DFT results

a-Al2O3 (7.2 OH/nm²), reaction OH* + CF3C2H4SH → C3H4F3S* + H2O, lateral cell area 1.11 nm², under 10 Pa of gas
functional: transition-state theory on optB88-vdW//r²SCAN+rVV10
remark: r2SCAN+rVV10 missed its lab check on sticking probabilities; a lower path may exist; one patch of a glass that a learned potential made; the slab has a lower form
log10 of the net rate per site in s⁻¹ at 150 °C, for this reaction in the absence of competing ones: -2.0
log10 of the net rate per site in s⁻¹ at 250 °C, for this reaction in the absence of competing ones: -2.0
log10 of the net rate per site in s⁻¹ at 350 °C, for this reaction in the absence of competing ones: -1.9
log10 of the net rate per site in s⁻¹ at 450 °C, for this reaction in the absence of competing ones: -1.9

clean tungsten (110) surface, reaction [C4H11O3P]* + Mo(CO)6 → [C4H11O3P]Mo(CO)5* + CO at a full inhibitor layer of butylphosphonic acid (bound by BuPO3H2 → PC4H10O3* + ½ H2; 5.4 per nm²), lateral cell area 1.48 nm², under 10 Pa of gas
functional: transition-state theory on r²SCAN+rVV10
remark: not checked against measurements; from a constrained structure, not a true saddle; the final products' energy is unknown; with estimated vibrations
log10 of the net rate per site in s⁻¹ at 150 °C, for this reaction in the absence of competing ones: -60.5
log10 of the net rate per site in s⁻¹ at 250 °C, for this reaction in the absence of competing ones: -49.4
log10 of the net rate per site in s⁻¹ at 350 °C, for this reaction in the absence of competing ones: -41.9

clean ruthenium (0001) surface, reaction MoO2Cl2 → MoO2Cl* + Cl* at a full inhibitor layer of acetic acid (bound by AcOH → C2H3O2* + ½ H2; 7.6 per nm²), lateral cell area 1.57 nm², under 10 Pa of gas
functional: transition-state theory on optB88-vdW//r²SCAN+rVV10
remark: not checked against measurements; the adsorbed precursor is ionized, so this holds only at about one per cell; the inhibitors move aside, over an unknown barrier; the product can fall back, so it assumes a further step that takes 1 s; with estimated vibrations
log10 of the net rate per site in s⁻¹ at 250 °C, for this reaction in the absence of competing ones: -16.2
log10 of the net rate per site in s⁻¹ at 400 °C, for this reaction in the absence of competing ones: -15.6
log10 of the net rate per site in s⁻¹ at 550 °C, for this reaction in the absence of competing ones: -15.2

a-HfO2 (6.7 OH/nm²), reaction O-H* + HfCp2Cl2 → O-Hf(C5H5)2Cl* + HCl (HfCp2Cl2 = dichlorobis(cyclopentadienyl)hafnium) at a full inhibitor layer of aniline (bound by aniline + OH* → C6H6N* + H2O; 4.2 per nm²), less one molecule per cell,, lateral cell area 1.19 nm², under 10 Pa of gas
functional: transition-state theory on r²SCAN+rVV10
remark: not checked against measurements; a surface atom is drawn up, over an unknown barrier; from a constrained structure, not a true saddle; one patch of a glass that a learned potential made; with estimated vibrations
log10 of the net rate per site in s⁻¹ at 150 °C, for this reaction in the absence of competing ones: -17.8
log10 of the net rate per site in s⁻¹ at 250 °C, for this reaction in the absence of competing ones: -14.1
log10 of the net rate per site in s⁻¹ at 350 °C, for this reaction in the absence of competing ones: -11.7

methyl-terminated amorphous SiO2 with residual OH (2.8 Si-CH3 and 1.4 OH per nm²), a model of SiOCH, reaction Ru(tmm)(CO)3 → Ru(tmm)(CO)2* + CO (Ru(tmm)(CO)3 = tricarbonyl(trimethylenemethane)ruthenium) at a full inhibitor layer of tris(dimethylamino)(methyl)silane (bound by SiMe(NMe2)3 + H* → SiC5H15N2* + C2H7N; 0.7 per nm²), lateral cell area 1.45 nm², under 10 Pa of gas
functional: transition-state theory on rev-vdW-DF2//r²SCAN+rVV10
remark: not checked against measurements; one patch of a glass that a learned potential made; the slab may have a lower form; with estimated vibrations
log10 of the net rate per site in s⁻¹ at 150 °C, for this reaction in the absence of competing ones: -18.5
log10 of the net rate per site in s⁻¹ at 250 °C, for this reaction in the absence of competing ones: -15.1
log10 of the net rate per site in s⁻¹ at 350 °C, for this reaction in the absence of competing ones: -12.8

amorphous Si3N4 with 4.3 NH2 and 4.3 NH per nm², reaction NH2* + BuSH → SBu* + NH3 (BuSH = butanethiol), 1.16 nm² cell, gas at 10 Pa
functional: transition-state theory on rev-vdW-DF2//r²SCAN+rVV10
remark: this method missed its lab check on sticking probabilities; its edge-sharing tetrahedra may be unusually reactive; one patch of a glass that a learned potential made; the slab has a lower form
log10 of the net rate per site in s⁻¹ at 150 °C, for this reaction in the absence of competing ones: -6.3
log10 of the net rate per site in s⁻¹ at 250 °C, for this reaction in the absence of competing ones: -5.4
log10 of the net rate per site in s⁻¹ at 350 °C, for this reaction in the absence of competing ones: -4.8
log10 of the net rate per site in s⁻¹ at 450 °C, for this reaction in the absence of competing ones: -4.3

amorphous WO3 with 4.1 OH per nm² (a model of tungsten's native oxide), reaction O-H* + Hf(OiPr)4 → O-Hf(OiPr)3* + iPrOH (Hf(OiPr)4 = tetraisopropoxohafnium), 1.46 nm² cell, gas at 10 Pa
functional: transition-state theory on rev-vdW-DF2//r²SCAN+rVV10
remark: this method missed its lab check on sticking probabilities; an upper limit; no saddle was found; one patch of a glass that a learned potential made; other bonds change too
log10 of the net rate per site in s⁻¹ at 150 °C, for this reaction in the absence of competing ones: 4.1
log10 of the net rate per site in s⁻¹ at 250 °C, for this reaction in the absence of competing ones: 4.1
log10 of the net rate per site in s⁻¹ at 350 °C, for this reaction in the absence of competing ones: 4.0
log10 of the net rate per site in s⁻¹ at 450 °C, for this reaction in the absence of competing ones: 4.0

a-TiO2 (4.1 OH/nm²), reaction O-H* + HfCl4 → O-HfCl3* + HCl at a full inhibitor layer of butylphosphonic acid (bound by BuPO3H2 + OH* → PC4H10O3* + H2O; 3.4 per nm²), less one molecule per cell,, lateral cell area 1.46 nm², under 10 Pa of gas
functional: transition-state theory on rev-vdW-DF2//r²SCAN+rVV10
remark: not checked against measurements; from a constrained structure, not a true saddle; one patch of a glass that a learned potential made; the products lie above the transition state; the reference layer relaxed to a lower form; with estimated vibrations
log10 of the net rate per site in s⁻¹ at 150 °C, for this reaction in the absence of competing ones: -12.2
log10 of the net rate per site in s⁻¹ at 250 °C, for this reaction in the absence of competing ones: -8.8
log10 of the net rate per site in s⁻¹ at 350 °C, for this reaction in the absence of competing ones: -7.1

bare Cu(111), reaction Si2Cl6 → Si(SiCl3)Cl2* + Cl* at a full inhibitor layer of butanethiol (bound by BuSH → C4H9S* + ½ H2; 6.1 per nm²), 1.48 nm² cell, gas at 10 Pa
functional: transition-state theory on rev-vdW-DF2//r²SCAN+rVV10
remark: not checked against measurements; a surface atom is drawn up, over an unknown barrier; from a constrained structure, not a true saddle; its electronic state is in doubt; the final products' energy is unknown; with estimated vibrations
log10 of the net rate per site in s⁻¹ at 250 °C, for this reaction in the absence of competing ones: -21.2
log10 of the net rate per site in s⁻¹ at 400 °C, for this reaction in the absence of competing ones: -16.5
log10 of the net rate per site in s⁻¹ at 550 °C, for this reaction in the absence of competing ones: -13.5

bare Mo(110), reaction MoCl5 → MoCl4* + Cl* at a full inhibitor layer of hexafluoroacetylacetone (enol) (bound by Hhfac → C5HO2F6* + ½ H2; 2.6 per nm²), 1.54 nm² cell, gas at 10 Pa
functional: transition-state theory on rev-vdW-DF2//r²SCAN+rVV10
remark: not checked against measurements; from a constrained structure, not a true saddle; its electronic state is in doubt; the product can fall back, so it assumes a further step that takes 1 s; the top may be a constrained point on the way into the layer; with estimated vibrations
log10 of the net rate per site in s⁻¹ at 250 °C, for this reaction in the absence of competing ones: -8.3
log10 of the net rate per site in s⁻¹ at 400 °C, for this reaction in the absence of competing ones: -9.6
log10 of the net rate per site in s⁻¹ at 550 °C, for this reaction in the absence of competing ones: -10.4